First-principles data

Compound, Space group, System, Functional, Remark, Result
Zr8C5N3, R-3m, -, PET-OMAD-S (machine-learned potential), -, modulus of rigidity (Hill average) 154.4 GPa; polycrystalline Young's modulus (Hill) 377.2 GPa; elastic stiffness coefficient c11 423.4 GPa; elastic stiffness coefficient c12 116.2 GPa; elastic stiffness coefficient c13 138.9 GPa; elastic stiffness coefficient c33 397.9 GPa
BaHf3N4, P63/mmc, "Zr substituting for Hf (site 2 of 2), 1 in 18", optPBE-vdW, -, density of states within about 0.4 eV of the Fermi energy 0.267 states/eV per atom
(100)-oriented WRuNi2 surface, "I-4m2, #119", 7.4 Å thick layer, GAM, -, density of states within about 0.2 eV of the Fermi energy 1.141 states/eV per atom
CaCo3V4O12, Im-3, "N substituting for O, 1 in 24", r²SCAN, -, lattice parameter a 7.313 Å; average distance from the dopant site to its 3 nearest neighbors 1.887 Å; ΔV_atom/V_atom -0.016 %
(100)-oriented Ti5Si surface, "Cmmm, #65", 9.8 Å thick layer, vdW-DF-cx, -, density of states within about 0.2 eV of the Fermi energy 1.348 states/eV per atom
pyrite-type PbO2, Pa-3, -, HSE06, -, theoretical gap between the highest occupied and lowest unoccupied levels 0.000 eV
(100)-oriented FrNaH2 surface, "P4/nmm, #129", 18.0 Å thick layer, HSE06, -, electron affinity χ 0.8 eV
Li2CdGeS4, Pmn21, "neutral Li-on-Ge antisite, 32-atom cell", LDA, -, total spin moment per cell 0.982 μ_B; maximum local spin moment 0.191 μ_B
Y2CF2, -, "thin film exposing the (11-20) face, film thickness ~7 Å, plane indexed on the ordered lattice, Lu replacing the outermost Y atoms", N12, -, electron affinity χ 1.8 eV
InAl3Sb4, P-4m2, "Sn substituting for Sb (next to 4 Al), 1 in 16", HSE06, -, theoretical largest energy gap near the Fermi level 1.258 eV; theoretical gap between the highest occupied and lowest unoccupied levels 0.000 eV
L12 TaRh3, -, "point defect Ru(Ta), 1 in every 8 substituted", PBEsol, -, density of states within about 0.4 eV of the Fermi energy 0.746 states/eV per atom
Ru2Co3Ni, "P3m1, #156", -, HSE06, -, theoretical Eg 0.0 eV
Y3Si, "Pnma, #62", "point defect Vac(Si) (q = 0), simulation box of 32 atoms", r²SCAN, -, mean radial displacement of the defect's first coordination shell (positive outward) 0.012 Å; maximum displacement of a host atom from its unrelaxed position 0.159 Å
Bi3Te2Se, "P-3m1, #164", "point defect Vac(Te) (q = 0) (site 2 of 2), 36-site supercell, all Δμ = 0 relative to the elemental phases", HSE06, doubtful: it includes the strain energy of another functional's geometry, formation energy 1.8 eV
(110)-oriented MgSc3Ni2 surface, "P4/mmm, #123", 8.9 Å thick layer, r²SCAN, -, density of states within about 0.2 eV of the Fermi energy 0.712 states/eV per atom
MgHgCd2S4, "Cm, #8", -, r²SCAN, -, V/N 25 A^3/atom